Computed values

Within r2SCAN+D3(BJ)-ATM, monoclinic CuIn2Se3Cl (010) (Cm, #8) (4.1 Å film) is found to have an E_vac − E_CBM of 4.4 eV. Sn on the In site (next to 2 As and 2 P) in tetragonal In4AlPAs4 (I-4m2, #119) (1 in 12) was studied in GGA-PBEsol (remark: doubtful: it relaxed to a cell whose proportions differ from the given one's by over 8%), where its computed electronic gap between occupied and empty levels equals 0.000 eV. Within r²SCAN, Cl on the S site (next to 2 Hf and 1 V) in monoclinic Hf2ZrVS8 (P2/m, #10) (1 in 16) is found to have a DOS near E_F (about ±0.4 eV) of 0.172 states/eV per atom, a spin polarisation in the vicinity of the Fermi level of 90.19 %, a cell spin magnetic moment of 3 μB and a maximum local spin moment of 1.614 μB. orthorhombic SnGeO3 (Cmcm, #63) was studied in rev-vdW-DF2, where its ΔH_f equals -1.5 eV per atom. Within rev-vdW-DF2, B2 ScPt (110) (11.5 Å film) is found to have a computed bandgap energy of 0.0 eV. Experimentally, bulk ScPt (CsCl type, Pm-3m) has a band gap of 0 eV (a metal, no gap). Within optB88-vdW, a neutral C interstitial defect in tetragonal Ba2MgPd4Sb3 (P-4m2, #115) (30-atom cell) is found to have a DOS near E_F (about ±0.4 eV) of 0.406 states/eV per atom. Bi substituting for Te in Ag2SnSTe2 (Cm) (1 in 12) was studied in GGA-PBEsol, where its ΔE_sub equals 1.0 eV. Within r²SCAN, a neutral vacant O site (6-fold site) in tetragonal Sr2RuZnO6 (I4/m, #87) (40-atom cell) is found to have a mean outward NN displacement Δr around the defect of 0.128 Å and a greatest distance moved by any host atom of 0.232 Å. Within GGA-PBEsol, a neutral H interstitial in Au4Al (I4/m) (25-atom cell) is found to have a greatest distance moved by any host atom of 0.075 Å. Within HSEsol, a (10-10) film of CdO (about 13 Å thick) is found to have a computed direct gap E_g,dir of 1.190 eV. Within GGA-PBEsol, Mg on the Ge site in perovskite ZnGeO3 (Pnma, #62) (1 in 8) is found to have a cell spin magnetic moment of 1.968 μB and a maximum local spin moment of 0.146 μB. Within r²SCAN, Cu on the Ni site in cubic Ni2SiO4 (Fd-3m, #227) (1 in 8) is found to have a cell spin magnetic moment of 15 μB and a maximum local spin moment of 1.685 μB. orthorhombic Al2VO5 (001) (Cmcm, #63) (9.6 Å film) was studied in N12, where its net spin moment equals 0.1 μB per atom. Within r2SCAN+rVV10, a neutral Ba vacancy in BaNbNiAs2 (I-4m2) (25-atom cell, from the pure elements) is found to have a formation energy E_f of 2.5 eV. Within DFT-LDA, the (110) surface of Mg2HfO4 (C2/m) (12.6 Å film) is found to have an E_vac − E_CBM of 2.8 eV. Within DFT-LDA, As on the Se site (site 2 of 5) in trigonal Zr2Sn2S3Se5 (P3m1, #156) (1 in 20) is found to have a computed electronic gap between occupied and empty levels of 0.000 eV.